In the lab, GaSbO4 (tetragonal, P42/mnm) shows a density of 6.57 g/cm³. When GaSbO₄ (C2/m) is calculated with DFT-r2SCAN, the density ρ is 5.680 g/cm3, the mean NN distance is 1.903 Å, the lattice parameter along the a axis is 12.42 Å, the length of lattice vector b is 3.869 Å, the unit-cell edge length c is 6.508 Å and the conventional-cell β is 107.2 degrees.
When TaAg₅ (P6̄2m) is calculated with DFT-HSE06, the average DOS within approximately ±0.2 eV of the Fermi level is 0.306 states/eV per atom.